Computed values

crystal  space group  system  functional  theoretical band gap Eg [eV]  experiment
orthorhombic InNaSiO4  Pnma  -  r²SCAN+rVV10  3.68  -
tetragonal thorium titanium oxide (ThTiO4)  I4_1/a  -  r²SCAN+rVV10  4.19  -
orthorhombic magnesium copper arsenide (MgCuAs)  Pnma  -  HSE06+D3  0.22  -
NaSiBO4  I-4  -  hybrid DFT (HSE06)  7.78  -
Ba2CaCl6  P-62m  -  hybrid DFT (HSE06)  5.38  -
tetragonal AlCu2BSe4  I-42m  -  hybrid DFT (HSE06)  1.70  -
BaCaH2I2  P4mm  -  rev-vdW-DF2  2.38  -
cubic magnesium palladium silicide (MgPdSi)  F-43m  -  DFT (r2SCAN)  0.00  -
rhombohedral sodium tantalum oxide (NaTaO3)  R3c  -  evGW0  5.11  NaTaO3 (perovskite): band gap 4.0 eV (approximate value)
orthorhombic bismuth tungsten oxide (Bi2WO6)  Fmm2  -  hybrid DFT (HSE06)  3.42  -
trigonal silver barium selenide (Ag2BaSe2)  P-3m1  start: r²SCAN  GW (G₀W₀@r²SCAN)  1.71  -
rhombohedral MgGe3Te4  R3m  -  hybrid DFT (HSE06)  0.73  -
NaTiNSe  Pmmn  -  r²SCAN+rVV10  0.13  -
orthorhombic barium titanium sulfide (Ba2TiS4)  Pnma  -  hybrid DFT (HSE06)  2.95  -
cubic W-Ir-Ga compound WIrGa  F-43m  -  hybrid DFT (HSE06)  0.15  -
monoclinic sodium titanium oxide (Na2Ti3O7)  P2_1/m  -  r²SCAN+rVV10  3.59  optical gap 3.7 eV (pristine, undoped, UV-vis diffuse reflectance)